Computed values

Compound	Symmetry	System	Functional	Remark	Result
Zn2HgBe3Te6	P3m1, trigonal	neutral tellurium monovacancy (next to 3 Be and 1 Zn), supercell size: 36 atoms	r2SCAN meta-GGA	-	mean outward shift of the defect site's first shell of neighbours -0.017 Å; largest shift of a host atom 1.375 Å
Pd2Ge3	Pnma, orthorhombic	(100)-oriented surface, slab thickness = 8.4 Å	optPBE-vdW	-	work function 4.91 eV
ZnLiCl3	-	free-standing 2D crystal	HISS	-	electron affinity 2.40 eV
CrRb3F6	Fm-3m, cubic	-	DFT (PBEsol)	-	largest spin moment on one atom 2.495 μB
In3AsSSe2	Pmn21, orthorhombic	(100)-oriented surface, slab thickness = 10.3 Å	r²SCAN+D3(BJ)-ATM	doubtful: it includes the strain energy of another functional's geometry	surface energy 0.52 J/m2
GaAgSc	-	(100)-oriented film, approximately 9 Å in thickness, {11-20}-oriented in the parent hexagonal frame, palladium in place of the outermost silver	HSE03	-	work function 4.33 eV
PtSrRa2O6	Fm-3m, cubic	-	PET-MAD-S 1.6 (machine-learned potential)	without LO-TO splitting	highest zone-center phonon frequency 717 cm-1
SnGa7Ba2	P-4m2, tetragonal	neutral gallium monovacancy (site 3 of 5), supercell size: 30 atoms	DFT (PBEsol)	-	density of states within about 0.4 eV of the Fermi level 0.324 states/eV per atom